Within LDA, zinc blende AlN with Zn on 4.17% of the cation sites and Ti on 4.17% of the cation sites (stress-free, one quasi-random Al44Zn2Ti2N48 cell) (remark: not checked against measurements) is found to have a lattice constant a of 4.358 Å.
the gas-phase dissociative ionization e⁻ + GeCl(OEt) → GeCl + OEt⁺ (rearranged) + 2 e⁻ was studied in CCSD(T)//ωB97X-D3(BJ) (remark: not checked against measurements), where its thermochemical threshold energy at 0 K equals 10.33 eV.
A surface Co atom (bonded to 9 Co, and to Al of the adsorbate; level with the adsorbate-free surface's top heavy atom; one of 3 alike) beside reacted AlEt3 (split into C4H10Al (on Co) and C2H5 (on Co)) on adsorbate-free Co(0001) (1.19 nm⁻² coverage) was studied in PBEsol ΔSCF on r²SCAN+rVV10 geometries (remark: its lab check passed, but had no case like this; its calibration, in a metal, may not carry over; other products may be lower; about the mean of a spin-split line), where its core-level Co 2p3/2 binding energy (from the Fermi level, calibrated to one measured line) equals 778.21 eV.
Within rev-vdW-DF2//r²SCAN+rVV10, the reaction Ru(PhEt)(Et-chd) → Ru(PhEt)* + Et-chd (Ru(PhEt)(Et-chd) = (1-ethyl-1,4-cyclohexadiene)(ethylbenzene)ruthenium) at a full inhibitor layer of bis(dimethylamino)dimethylsilane (bound by SiMe2(NMe2)2 + H* → SiC4H12N* + C2H7N; 2.1 per nm²) on amorphous SiO₂ with 4.1 OH/nm² (A = 1.45 nm² per cell) (remark: not checked against measurements; a spectator ligand has slipped on or left its metal; one patch of a glass that a learned potential made; other bonds change too; the slab has a lower form) is found to have a reaction energy (from the separated reactants to the separated products) of 2.44 eV.
the gas-phase ionizing electron–MnO₃Cl collision yielding Cl + MnO₃⁺ + 2e with the ion in a rearranged structure was studied in B2GP-PLYP-D3(BJ)//ωB97X-D3(BJ) (remark: not checked against measurements; the double hybrid and the other functionals disagree), where its thermochemical threshold energy at 0 K equals 17.81 eV.
Within transition-state theory on optB88-vdW//r²SCAN+rVV10, bis(ethylcyclopentadienyl)ruthenium adsorbed on a full inhibitor layer of acetylacetone (enol) (bound by Hacac + OH* → C5H7O2* + H2O; 3.3 per nm²) on amorphous HfO₂ with 6.7 OH/nm² (1.19 nm² slab cell, gas phase at 10 Pa) (remark: not checked against measurements; crowded by its periodic images; one patch of a glass that a learned potential made; with estimated vibrations) is found to have a log10 of the equilibrium fractional coverage by the intact molecule, ignoring reactions (250 °C) of -5.1.
Within rev-vdW-DF2//r²SCAN+rVV10, the reaction H(g) + H* → H2(g) (abstraction by a radical) at a surface Si atom on 4H-polytype SiC(0001) covered by H (A = 0.98 nm² per surface cell) (remark: r2SCAN+rVV10 missed its lab check on barriers; no saddle was found) is found to have an overall barrier (largest rise from any state to a later one, desorption included) of 0.04 eV.
missing O atom near the interface of amorphous Al₂O₃ with amorphous InGa₃Zn₂O₈ (1.3 Å into the amorphous Al2O3 from interface 2, total charge 0, reaction: the O vacancy + H2 → 2 H on its cations) was studied in r2SCAN (remark: one path at one site in one model; not checked against measurements), where its energy of the initial state relative to the neutral site alone and H2 in the gas equals 1.04 eV, its energy of the transition state relative to the neutral site alone and H2 in the gas equals 1.24 eV and its energy of the final state relative to the neutral site alone and H2 in the gas equals -0.35 eV.